First-principles data

cyanogen (Pbca)
functional: r²SCAN+rVV10
magnetization M: 0.00 μB per atom

Pb5Se6 (C2/m)
functional: the bands' velocities (r²SCAN, with PBEsol's spin-orbit correction)
ħω_p (r²SCAN): 2.06 eV

GdNi3 (R-3m)
functional: r²SCAN, Reuss's bound at 300 K
bulk modulus (Reuss bound) at 300 K calculated with r²SCAN: 132.6 GPa

CdZnSi2As4 (I-4)
functional: r²SCAN+rVV10
r2SCAN phonon thermal conductivity in the a direction at 300 K from Boltzmann transport theory: 11.33 W/mK
lattice thermal cond. κ_latt ∥ b (T = 300 K, r2SCAN, Boltzmann eq.): 11.33 W/mK
lattice contribution to the c-axis thermal conductivity at 300 K from Boltzmann transport theory at the r2SCAN level: 10.00 W/mK
phonon mean free path at 50% cumulative lattice thermal conductivity at 300 K (BTE, r2SCAN): 238.8 nm
lattice contribution to the thermal conductivity at 300 K (directional average, single isotope per element, r2SCAN + BTE): 11.16 W/mK
proportion of heat-carrying phonon scattering due to four-phonon interactions in an r2SCAN BTE calculation at 300 K: 12.2 %

NbCuSi (P4/nmm)
functional: phonons alone in r²SCAN, at 300 K
electron MFP at 300 K (r²SCAN, incl. SOC correction if any): 24.5 nm
r2SCAN electron-phonon resistivity at 300 K, SOC-corrected where applicable: 19.69 μΩ cm

MgZr8 (I4/mmm)
functional: isotropic Eliashberg theory in r²SCAN
isotropic Eliashberg Tc: 5.6 K

calcium titanate (01-18) (R-3c)
functional: DFT (r2SCAN)
γ_surf: 1.23 J/m^2

LiAsF6·H2O (Imma)
functional: r²SCAN+rVV10
D_calc: 3.09 g cm⁻³
energy above the convex hull of competing phases: -2 meV atom⁻¹
cohesion energy: 3.80 eV per atom